[r2SCAN] LaY2Ga4 [Immm]: magnetic moment per atom = 0.0 μB per atom
[r2SCAN+rVV10] NiBi₈Ge₇Se₂₀ [#156] (remark: the magnetic order is undecided): magnetic moment per atom = 0.1 μB per atom
[r2SCAN] BaAg2Au3 [Cmcm]: magnetic moment per atom = 0.0 μB per atom
[r2SCAN] Ni₆Y₃Si₅ [#71]: magnetic moment per atom = 0.0 μB per atom
[r2SCAN] Ga₅As₃Te₃ [#25]: magnetic moment per atom = 0.0 μB per atom
[r2SCAN+rVV10] AlNi₄ [#87]: magnetic moment per atom = 0.3 μB per atom
[r2SCAN+rVV10] SnZnCuAgTe₄ [#82]: magnetic moment per atom = 0.0 μB per atom
[r2SCAN] ordered Zr₀.₈Ti₀.₂N [#87]: magnetic moment per atom = 0.0 μB per atom
[vdW-DF3-opt2] Zr2AsTe2 [R-3m]: magnetic moment per atom = 0.0 μB per atom
[r2SCAN] Ca7TiN6 [Ibam]: magnetic moment per atom = 0.0 μB per atom
[PBEsol] Ga₃CuTa₂ [#194]: magnetic moment per atom = 0.0 μB per atom
[r2SCAN] Pd₃Ba₄ [#12] (remark: the magnetic order is undecided): magnetic moment per atom = 0.0 μB per atom
[r2SCAN+rVV10] CsSbO3 [R-3]: magnetic moment per atom = 0.0 μB per atom
[r2SCAN+rVV10] BiInTe [C2/m]: magnetic moment per atom = 0.0 μB per atom
[r2SCAN] Bi₂Ti₂CaO [#123]: magnetic moment per atom = 0.0 μB per atom
[r2SCAN] Bi₂RuSc₆ [#189] (remark: the magnetic order is undecided): magnetic moment per atom = 0.1 μB per atom
[r2SCAN] Ni₂LaSi₂ [#139]: magnetic moment per atom = 0.0 μB per atom
[PBEsol] Sn₃Pd₅Sr [#62]: magnetic moment per atom = 0.0 μB per atom
[r2SCAN] Y3Cu4Ge4 [Immm]: magnetic moment per atom = 0.0 μB per atom
[r2SCAN+D4] LaSiBr [P-3m1]: magnetic moment per atom = 0.0 μB per atom
[r2SCAN+U] calcium pyrovanadate (Ca₂V₂O₇) [#12]: magnetic moment per atom = 0.0 μB per atom
[LDA] titanium monosulfide (TiS) [#187]: magnetic moment per atom = 0.0 μB per atom
[r2SCAN] Tb16ZnP15 [Im-3m] (remark: 4f moments left out; the magnetic order is undecided): magnetic moment per atom = 0.1 μB per atom
[r2SCAN+rVV10] α-Al₂BaGe₂: magnetic moment per atom = 0.0 μB per atom
[r2SCAN+rVV10] BiSnCdSb [#160]: magnetic moment per atom = 0.0 μB per atom
[r2SCAN+rVV10] CoZn4 [P213]: magnetic moment per atom = 0.0 μB per atom
[r2SCAN+rVV10] InCu₂Sr₂ [#71]: magnetic moment per atom = 0.0 μB per atom
[r2SCANh] Ag16Al15BSe8S24 [P1]: magnetic moment per atom = 0.0 μB per atom
[r2SCAN+U] PbFe2(AsO4)2(OH)2 [C2/m]: magnetic moment per atom = 0.0 μB per atom
[r2SCAN] Sr23MgNb4O32 [Cm]: magnetic moment per atom = 0.0 μB per atom
[r2SCAN] BiRhLi [#129]: magnetic moment per atom = 0.0 μB per atom
[HSE06] GaGeO3 [C2/c]: magnetic moment per atom = 0.0 μB per atom